Simulation summary

S on Si's site next to Sb on Si's site in diamond cubic Si (Fd-3m) (charge 0, spin 1/2, about C3v symmetry, nucleus: Sb with 3 Si at 2.54 Å, part of the defect, 3.87 Å from the atom with the most spin) was studied in PBEsol on HSE06 geometries (remark: the cell is far too small for this state; rough, as it's sensitive to the k-mesh; the isotropic part lacks core polarization; in a test radical the isotropic part was over 25% off the all-electron value), where its isotropic part of the ¹²¹Sb hyperfine tensor equals 291 MHz and its b(¹²¹Sb) (hyperfine convention A∥ = a + 2b) equals 1.35 MHz.